First-principles data

ScTiIrGa in P4mm, No. 99
functional: vdW-DF
volume: 17 Å³/atom

CsSnFBr2 in P2_1/m, No. 11
functional: DFT (PBEsol)
volume: 30 Å³/atom

Zr4C3N in Pm-3m, No. 221, on the lattice of Ti4C3N
functional: r2SCAN meta-GGA
mean distance to the nearest neighbour: 2.151 Å
mean distance from the Zr site to its 6 nearest neighbours: 2.151 Å

CdPb3S3Se in R3m, No. 160
functional: DFT (PBEsol)
bulk modulus: 63 GPa

Cs2RbBi3Te2SSe3 in P1, No. 1
functional: DFT (PBEsol)
energy of formation: -0.7 eV/atom

Fe2CoGe in C2/m, No. 12
functional: PET-OMat-S (machine-learned potential)
volume: 12 Å³/atom

NaRhTe2 in R3m, No. 160
functional: DFT (PBEsol)
volume: 25 Å³/atom

KMnF2Cl2 in P4/mmm, No. 123
functional: r2SCAN meta-GGA
remark: without LO-TO splitting
top optical phonon: 488 cm-1

LiCuSe in F-43m, on the lattice of LiCuS
functional: DD-r2SCANH
computed smallest direct gap: 2.220 eV

MgCd2PClI2 in Pm, No. 6
functional: MACE-MPA-0 (machine-learned potential)
volume: 35 Å³/atom

zincblende MgTe, +1% uniaxial strain along [001]
functional: LAK
energy relative to the unstrained cell: 0.279 meV/atom
uniaxial stress, positive in tension: 0.264 GPa

InTi5 in P-6m2, at 10 GPa
functional: DFT-LDA
density of states within about 0.2 eV of the Fermi level: 0.962 states/eV per atom

Ta5W in P-1
functional: r2SCAN meta-GGA
density of states within about 0.4 eV of the Fermi level: 1.078 states/eV per atom
highest zone-centre vibration of the computed cell: 175.9 cm⁻¹

YAlIn2F8 in P-1, No. 2
functional: r2SCAN meta-GGA
remark: doubtful: the cell and its end members may not have kept one structure
energy of mixing from AlInF4 and YInF4 in the C2/c structure: -4.516 meV/atom

Sr2AlNbO6 in I4/m
functional: optPBE-vdW
remark: doubtful
lowest optical phonon at the zone centre (negative if imaginary): 21.23 cm⁻¹

Mg3LaAl8 in P3m1
functional: r2SCAN meta-GGA
density of states within about 0.4 eV of the Fermi level: 0.389 states/eV per atom